Computed values

Task: estimate the HSE06//r2SCAN+rVV10 result for the removal of one surface atom as CCl4(g) on 4H-SiC(11-20) dosed from the pristine state to 11.2 adsorbed HCl per nm² (cell area 1.07 nm²) (remark: not checked against measurements; a rebuilt layer, which a real surface needn't reach; an upper bound).
Answer: removal energy (at the easiest site found, with any ligands taken from the surface) 8.16 eV

Task: estimate the r2SCAN with a full core hole result for an O atom (neighbours Zn at 1.87 Å (which has 4 O), Zn at 1.92 Å (5 O), Zn at 1.92 Å (4 O), Zn at 2.08 Å (5 O)) in amorphous Ga-Zn oxide (Ga:Zn = 1:5) (defect-free, quenched sample 4, 1 eV broadening, energy scale calibrated to ZnO's measured peak) (remark: such values missed their lab check; a learned potential made the glass).
Answer: onset of the O K-edge absorption (where the cross-section reaches 0.25 Mb) 532.36 eV, centroid of the O K-edge absorption (over 528 to 548 eV) 538.93 eV, peak energy of the O K-edge absorption (1st of 3 peaks) 535.0 eV, peak energy of the O K-edge absorption (2nd of 3 peaks) 541.2 eV and peak energy of the O K-edge absorption (3rd of 3 peaks) 544.0 eV